Calculated properties

amorphous In3GaZn2O8 with an amorphous HfO2 overlayer, Hf atom (bonded to 5 O at 2.01 to 2.13 Å; 2.3 Å from the defect's centre; 1.0 Å into the amorphous HfO2 from the interface) at an O vacancy (charge 0; 0.4 Å into the amorphous HfO2 from the interface) in a stack by PBEsol ΔSCF on HSE06 geometries (remark: atoms' shifts narrowly missed their lab check; one small model of the interface; the frozen core made Hf's shifts 21% too large in test molecules) => core-level Hf 4f binding-energy shift (relative to the same atom without the defect) -0.14 eV, initial-state part of the Hf 4f shift (relative to the same atom without the defect) -0.02 eV, final-state (screening) part of the Hf 4f shift (relative to the same atom without the defect) -0.12 eV
amorphous SiO2 with an amorphous HfO2 overlayer, Hf atom (bonded to 5 O at 1.95 to 2.42 Å and 1 F at 2.17 Å; bonded to the added F; 0.7 Å into the amorphous HfO2 from the interface) at an O vacancy with added F (charge +1; 1.2 Å into the amorphous HfO2 from the interface) in a stack by r²SCAN ΔSCF on HSE06 geometries (remark: atoms' shifts narrowly missed their lab check; one small model of the interface; includes a wider rearrangement of the stack; the frozen core made Hf's shifts 21% too large in test molecules) => core-level Hf 4f binding-energy shift (relative to the same atom without the defect) 0.54 eV
monoclinic HfO2 (P21/c), La on Hf's site next to interstitial H, charge -2, atom: Hf with 7 O at 1.98 to 2.33 Å and 1 H at 2.10 Å, 2.1 Å from the defect by r²SCAN ΔSCF (remark: such values missed their lab check, which had only other elements; the frozen core may make Hf's shifts 10 to 20% too large) => core-level Hf 4f binding-energy shift (relative to the perfect crystal) -0.68 eV, initial-state part of the Hf 4f shift (relative to the perfect crystal) -0.55 eV, final-state (screening) part of the Hf 4f shift (relative to the perfect crystal) -0.13 eV
a-HfO2/1L-WSe2 heterostructure, Hf atom (bonded to 5 O at 1.96 to 2.16 Å; 2.2 Å from the defect's centre; 2.1 Å into the amorphous HfO2 from the interface) at an O vacancy (charge +2; 4.2 Å into the amorphous HfO2 from the interface) in a stack by r²SCAN ΔSCF on HSE06+D3(BJ) geometries (remark: atoms' shifts narrowly missed their lab check; one small model of the interface; atoms move off their sites; the frozen core made Hf's shifts 21% too large in test molecules) => core-level Hf 4f binding-energy shift (relative to the same atom without the defect) 0.61 eV
sapphire (Al2O3), lanthanum-hafnium pair (La_Al–Hf_Al), charge +1, atom: Hf with 6 O at 2.01 to 2.07 Å, part of the defect by HSE06 ΔSCF on r²SCAN geometries (remark: such values missed their lab check, which had only other elements; the frozen core may make Hf's shifts 10 to 20% too large) => core-level Hf 4f binding-energy shift (relative to Hf on Al's site at charge +1) -0.33 eV
Si(001) with an overlayer of HfO2, Hf atom (bonded to 5 O at 2.01 to 2.17 Å and 1 Hf at 3.46 Å; 2.0 Å from the defect's centre; 6.7 Å into the amorphous HfO2 from the interface) at an O vacancy (charge 0; 6.6 Å into the amorphous HfO2 from the interface) in a stack by HSE06 ΔSCF (remark: atoms' shifts narrowly missed their lab check; one small model of the interface; the frozen core made Hf's shifts 21% too large in test molecules) => core-level Hf 4f binding-energy shift (relative to the mean line inside the amorphous HfO2 without the defect) -0.48 eV
amorphous HfO2 on amorphous InGaZnO4, Hf atom (bonded to 6 O at 2.00 to 2.37 Å; 2.3 Å from the defect's centre; 3.6 Å into the amorphous HfO2 from the interface) at an O vacancy with added 2 H (charge +4; 5.3 Å into the amorphous HfO2 from the interface) in a stack by HSE06 ΔSCF (remark: atoms' shifts narrowly missed their lab check; one small model of the interface; includes a wider rearrangement of the stack; the passivant doesn't stay bonded at the defect; the frozen core made Hf's shifts 21% too large in test molecules) => core-level Hf 4f binding-energy shift (relative to the mean line inside the amorphous HfO2 without the defect) 0.71 eV
(100)-oriented orthorhombic Hf0.5Zr0.5O2 on amorphous SiO2, Hf atom (bonded to 7 O at 2.07 to 2.25 Å; 5.8 Å from the defect's centre; 3.7 Å into the orthorhombic Hf0.5Zr0.5O2 from the interface) at interstitial H (charge +1; 3.9 Å into the orthorhombic Hf0.5Zr0.5O2 from the interface) in a stack by r²SCAN ΔSCF on HSE06 geometries (remark: atoms' shifts narrowly missed their lab check; one small model of the interface; the alloy is an ordered stand-in; the frozen core made Hf's shifts 21% too large in test molecules) => core-level Hf 4f binding-energy shift (relative to the mean line inside the orthorhombic Hf0.5Zr0.5O2 without the defect) 0.11 eV
Si(110)/SiO2/HfO2 stack, Hf atom (bonded to 5 O at 2.02 to 2.11 Å; 3.3 Å from the defect's centre; 3.5 Å into the amorphous HfO2 from the SiO2/HfO2 interface nearest the channel's lower face) at interstitial H (charge +1; 5.2 Å into the amorphous HfO2 from the SiO2/HfO2 interface nearest the channel's lower face) in a stack by HSE06 ΔSCF (remark: atoms' shifts narrowly missed their lab check; one small model of the interface; includes a wider rearrangement of the stack; a final state kept from drawing electrons into an empty level; the frozen core made Hf's shifts 21% too large in test molecules) => core-level Hf 4f binding-energy shift (relative to the mean line inside the amorphous HfO2 without the defect) 0.39 eV
a-HfO2/1L-WS2 heterostructure, Hf atom (bonded to 5 O at 1.92 to 2.19 Å; 2.5 Å from the defect's centre; 6.7 Å into the amorphous HfO2 from the interface) at an O vacancy (charge +2; 5.2 Å into the amorphous HfO2 from the interface) in a stack by HSE06 ΔSCF on HSE06+D3(BJ) geometries (remark: atoms' shifts narrowly missed their lab check; one small model of the interface; includes a wider rearrangement of the stack; the frozen core made Hf's shifts 21% too large in test molecules) => core-level Hf 4f binding-energy shift (relative to the mean line inside the amorphous HfO2 without the defect) 0.81 eV
AlN, hafnium-germanium pair (Hf_Al–Ge_Al), charge -2, atom: Hf with 4 N at 2.01 to 2.29 Å and 1 Ge at 2.47 Å, part of the defect by r²SCAN ΔSCF (remark: such values missed their lab check, which had only other elements; the frozen core may make Hf's shifts 10 to 20% too large) => core-level Hf 4f binding-energy shift (relative to Hf on Al's site at charge +1) -3.53 eV, initial-state part of the Hf 4f shift (relative to Hf on Al's site at charge +1) -2.88 eV, final-state (screening) part of the Hf 4f shift (relative to Hf on Al's site at charge +1) -0.65 eV
monoclinic HfO2(010) between TiN(001) electrodes, Hf atom (bonded to 6 O at 2.14 to 2.48 Å and 1 Hf at 3.08 Å; 2.1 Å from the defect's centre; 3.1 Å into the monoclinic HfO2(010) from the electrode's outer plane) at an O vacancy (4.4 Å into the monoclinic HfO2(010) from the electrode's outer plane) in a stack by r²SCAN ΔSCF (remark: atoms' shifts narrowly missed their lab check; one small model of the interface; the stack has a lower, rebuilt form; without the defect, a final state screened by an electron from the metal, up to 1 eV under the poorly screened one; the frozen core made Hf's shifts 21% too large in test molecules) => core-level Hf 4f binding-energy shift (relative to the same atom without the defect) -0.55 eV
low quartz (SiO2), potassium-hafnium pair (K_i–Hf_Si), charge +1, atom: Hf with 4 O at 1.91 to 1.97 Å, part of the defect by PBEsol ΔSCF on r²SCAN geometries (remark: such values missed their lab check, which had only other elements; the frozen core may make Hf's shifts 10 to 20% too large) => core-level Hf 4f binding-energy shift (relative to Hf on Si's site at charge 0) 0.84 eV
amorphous InGaZn4O7 with an amorphous HfO2 overlayer, Hf atom (bonded to 7 O at 1.96 to 2.43 Å; 1.9 Å from the defect's centre; 4.8 Å into the amorphous HfO2 from the interface) at an O vacancy (charge +2; 3.7 Å into the amorphous HfO2 from the interface) in a stack by HSE06 ΔSCF (remark: atoms' shifts narrowly missed their lab check; one small model of the interface; includes a wider rearrangement of the stack; atoms move off their sites; the defect has rebonded away from its first site; the frozen core made Hf's shifts 21% too large in test molecules) => core-level Hf 4f binding-energy shift (relative to the same atom without the defect) 0.48 eV
HfZrO4 (Pc, monoclinic), scandium-fluorine pair (Sc_Hf–F_O), polar orthorhombic phase, Hf and Zr in alternate (001) planes, charge 0, on the O site with 2 Hf at 2.04 to 2.13 Å and 1 Zr at 2.17 Å, atom: Hf with 6 O at 2.02 to 2.23 Å and 1 F at 2.25 Å, 2.3 Å from the defect by r²SCAN ΔSCF (remark: such values missed their lab check, which had only other elements; the frozen core may make Hf's shifts 10 to 20% too large) => core-level Hf 4f binding-energy shift (relative to the perfect crystal) 0.19 eV, initial-state part of the Hf 4f shift (relative to the perfect crystal) 0.17 eV, final-state (screening) part of the Hf 4f shift (relative to the perfect crystal) 0.02 eV
amorphous HfO2 between TaN(001) electrodes with 4.8 more O per nm², Hf atom (bonded to 6 O at 2.06 to 2.36 Å and 1 N at 2.51 Å; 2.6 Å from the defect's centre; 2.9 Å into the amorphous HfO2 from the electrode's outer plane) at H on O's site (1.9 Å into the amorphous HfO2 from the electrode's outer plane) in a stack by PBEsol ΔSCF on r²SCAN geometries (remark: atoms' shifts narrowly missed their lab check; one small model of the interface; the stack has a lower, rebuilt form; includes a wider rearrangement of the stack; atoms move off their sites; the frozen core made Hf's shifts 21% too large in test molecules) => core-level Hf 4f binding-energy shift (relative to the same atom without the defect) 0.15 eV, initial-state part of the Hf 4f shift (relative to the same atom without the defect) 0.21 eV, final-state (screening) part of the Hf 4f shift (relative to the same atom without the defect) -0.06 eV
beta-Si3N4, hafnium-boron pair (Hf_Si–B_Si), charge -1, atom: Hf with 5 N at 1.97 to 2.60 Å, part of the defect by PBEsol ΔSCF on r²SCAN geometries (remark: such values missed their lab check, which had only other elements; the frozen core may make Hf's shifts 10 to 20% too large) => core-level Hf 4f binding-energy shift (relative to Hf on Si's site at charge 0) -0.56 eV